Co6InO8 (No. 139) was studied in PBE+U, where its E_f equals -1.24 eV atom⁻¹. Within PBEsol+D3(BJ), ordered Sn2.5Ge0.5C2 (No. 44) (remark: doubtful: it includes the strain energy of another functional's geometry) is found to have an E_f of 0.69 eV atom⁻¹. Within LDA, ordered BeS0.8Se0.2 (No. 119) is found to have an E_f of -1.09 eV atom⁻¹. β-tin nitride (No. 176) was studied in PBE (remark: doubtful: it includes the strain energy of another functional's geometry), where its E_f equals 0.45 eV atom⁻¹. Within PBE, Sn2LaNbO6 (No. 12) is found to have an E_f of -2.25 eV atom⁻¹. SnSi4C5 (I-4) was studied in PBEsol, where its E_f equals -0.04 eV atom⁻¹. inverse Heusler Mn2CoSi (F-43m) was studied in RPBE (remark: doubtful), where its E_f equals -0.36 eV atom⁻¹. Mg3CdO4 (Cm) was studied in PBEsol, where its E_f equals -2.26 eV atom⁻¹. Within rSCAN, Hf2SnGeO8 (No. 35) is found to have an E_f of -2.84 eV atom⁻¹. Within optB88-vdW, kyanite (Al2SiO5) (remark: doubtful: it includes the strain energy of another functional's geometry) is found to have an E_f of -3.17 eV atom⁻¹. In the lab, it shows a formation enthalpy of -617.4 kcal/mol (kyanite). RhCo (No. 187) was studied in PBE (remark: doubtful: it includes the strain energy of another functional's geometry), where its E_f equals 0.07 eV atom⁻¹. Within r2SCAN+D3(BJ), TaNb2ReS8 (No. 10) is found to have an E_f of -1.03 eV atom⁻¹. Within SevenNet-l3i5 (machine-learned potential), SrCaZn4Bi4 (No. 10) is found to have an E_f of -0.29 eV atom⁻¹. Within SevenNet-l3i5 (machine-learned potential), SiPd (P63/mmc) is found to have an E_f of -0.42 eV atom⁻¹. In the lab, SiPd (Pnma) shows a formation enthalpy of -57.7 kJ/mol (298 K). TaNb6N7 (P-6m2) was studied in PBE, where its E_f equals -1.17 eV atom⁻¹. Within r2SCAN, Li5ZrNAs2 (No. 123) is found to have an E_f of -0.87 eV atom⁻¹. nickel indium sulfide (No. 227) was studied in PBEsol, where its E_f equals -0.43 eV atom⁻¹. La2FeAlO6 (No. 148) was studied in vdW-DF-cx (remark: doubtful: it includes the strain energy of another functional's geometry), where its E_f equals -3.00 eV atom⁻¹. AgLaTa2O7 (P4/mmm) was studied in MACE-MPA-0+D3(BJ) (machine-learned potential), where its E_f equals -2.73 eV atom⁻¹. Within LDA, MoReSe4 (No. 187) (remark: doubtful: it includes the strain energy of another functional's geometry) is found to have an E_f of -0.40 eV atom⁻¹. Y2ZrO5 (No. 62) was studied in MACE-MPA-0 (machine-learned potential), where its E_f equals -3.60 eV atom⁻¹. Within LDA, SnVS2Te2 (No. 187) (remark: doubtful: it includes the strain energy of another functional's geometry) is found to have an E_f of -0.34 eV atom⁻¹. Ga2NP (No. 187) was studied in rVV10, where its E_f equals 0.33 eV atom⁻¹. ordered ZnS0.2Te0.8 (No. 160) was studied in LDA, where its E_f equals -0.45 eV atom⁻¹.